hexagonal lanthanum(III) oxide in P-3m1, trigonal, Y-vacancy pair (Y_La–Va_O), charge -1, spin 1/2, on the O site with 6 La at a mean 2.73 Å, about C1 symmetry, nucleus: La with 7 O at 2.31 to 2.77 Å, 3.96 Å from the atom with the most spin by HSE06 (remark: this charge is never the stable one; the defect's images may have set the spin's place; the isotropic part lacks core polarization) => isotropic part of the ¹³⁹La hyperfine tensor 14.4 MHz, b(¹³⁹La) (A∥ = a_iso + 2b) 0.31 MHz